formula  theory  remark  index of refraction (n) for 1550 nm light
germanium-silicon-tellurium glass (41 at.% Ge, 27 at.% Si and 32 at.% Te)  r2SCAN with HSE06's shift  a learned potential made the glass  4.450
germanium-antimony-selenium glass (31 at.% Ge, 7 at.% Sb and 62 at.% Se)  r2SCAN with HSE06's shift  a learned potential made the glass  2.715
germanium-silicon-arsenic-selenium glass (11 at.% Ge, 7 at.% Si, 23 at.% As and 59 at.% Se)  r2SCAN with HSE06's shift  a learned potential made the glass  2.586
amorphous Ge28Te72  r2SCAN with HSE06's shift  a learned potential made the glass  4.668
germanium-antimony-sulfur glass (38 at.% Ge, 19 at.% Sb and 43 at.% S)  r2SCAN with HSE06's shift  a learned potential made the glass  3.724
amorphous Si25Se75  r2SCAN with HSE06's shift  a learned potential made the glass  2.166
germanium-sulfur glass (33 at.% Ge and 67 at.% S)  r2SCAN with HSE06's shift  a learned potential made the glass  2.076
gallium-germanium-silicon-tellurium glass (30 at.% Ga, 7 at.% Ge, 13 at.% Si and 50 at.% Te)  r2SCAN with HSE06's shift  a learned potential made the glass  3.526
indium-selenium glass (16 at.% In and 84 at.% Se)  r2SCAN with HSE06's shift  a learned potential made the glass  2.896
amorphous As46Se54  r2SCAN with HSE06's shift  a learned potential made the glass  2.915
silver-germanium-tellurium-sulfur glass (15 at.% Ag, 9 at.% Ge, 56 at.% Te and 20 at.% S)  r2SCAN with HSE06's shift  a learned potential made the glass  4.484
germanium-selenium-sulfur glass (27 at.% Ge, 66 at.% Se and 7 at.% S)  r2SCAN with HSE06's shift  a learned potential made the glass  2.409
germanium-tellurium-selenium glass (30 at.% Ge, 53 at.% Te and 17 at.% Se)  r2SCAN with HSE06's shift  a learned potential made the glass  3.801
germanium-arsenic-selenium glass (14 at.% Ge, 22 at.% As and 64 at.% Se)  r2SCAN with HSE06's shift  a learned potential made the glass  2.636
amorphous Ge15Se75Te10  r2SCAN with HSE06's shift  a learned potential made the glass  2.725
Si3As3Se4 glass  r2SCAN with HSE06's shift  a learned potential made the glass  2.557
germanium-antimony-tellurium-selenium glass (13 at.% Ge, 19 at.% Sb, 28 at.% Te and 40 at.% Se)  r2SCAN with HSE06's shift  a learned potential made the glass  3.456
arsenic-antimony-tellurium-selenium glass (22 at.% As, 21 at.% Sb, 34 at.% Te and 23 at.% Se)  r2SCAN with HSE06's shift  a learned potential made the glass  4.224
arsenic-antimony-sulfur glass (39 at.% As, 28 at.% Sb and 33 at.% S)  r2SCAN with HSE06's shift  a learned potential made the glass  3.570
indium-germanium-tellurium glass (15 at.% In, 46 at.% Ge and 39 at.% Te)  r2SCAN with HSE06's shift  a learned potential made the glass  4.702
germanium-selenium-sulfur glass (5 at.% Ge, 19 at.% Se and 76 at.% S)  r2SCAN with HSE06's shift  a learned potential made the glass  2.134
germanium-antimony-sulfur glass (25 at.% Ge, 20 at.% Sb and 55 at.% S)  r2SCAN with HSE06's shift  a learned potential made the glass  2.776
germanium-antimony-selenium glass (13 at.% Ge, 28 at.% Sb and 59 at.% Se)  r2SCAN with HSE06's shift  a learned potential made the glass  3.122
gallium-silicon-selenium glass (17 at.% Ga, 24 at.% Si and 59 at.% Se)  r2SCAN with HSE06's shift  a learned potential made the glass  2.418
amorphous Ge39Se38Te23  r2SCAN with HSE06's shift  a learned potential made the glass  3.306
germanium-arsenic-tellurium glass (23 at.% Ge, 15 at.% As and 62 at.% Te)  r2SCAN with HSE06's shift  a learned potential made the glass  4.306
amorphous As42Te58  r2SCAN with HSE06's shift  a learned potential made the glass  4.559
Ge3S7 glass  r2SCAN with HSE06's shift  a learned potential made the glass  2.008
germanium-arsenic-selenium glass (21 at.% Ge, 5 at.% As and 74 at.% Se)  r2SCAN with HSE06's shift  a learned potential made the glass  2.494
amorphous Sb20Ge18Te62  r2SCAN with HSE06's shift  a learned potential made the glass  4.845
As3Se7 glass  r2SCAN with HSE06's shift  a learned potential made the glass  2.810
amorphous As26Sb22Te52  r2SCAN with HSE06's shift  a learned potential made the glass  4.781